Calculated properties

Task: estimate the DFT (r2SCAN) result for CaBe2As2 (space group P-3m1, No. 164).
Answer: average on-site IFC (Ca) 90 N/m, average on-site IFC (Be) 86 N/m and average on-site IFC (As) 150 N/m

Task: estimate the r2SCAN+rVV10 result for PtO2N2 (space group R-3m, No. 166).
Answer: average on-site IFC (Pt) 673 N/m, average on-site IFC (O) 279 N/m and average on-site IFC (N) 807 N/m

Q: What does r2SCAN+rVV10 give for PdBr2 (space group C2/c, No. 15)?
A: The average on-site IFC (Pd) is 182 N/m and the average on-site IFC (Br) is 100 N/m.

Q: What does DFT (r2SCAN) give for BiCu2F6 (space group C2/m, No. 12)?
A: The average on-site IFC (Bi) is 157 N/m, the average on-site IFC (Cu) is 132 N/m and the average on-site IFC (F) is 73 N/m.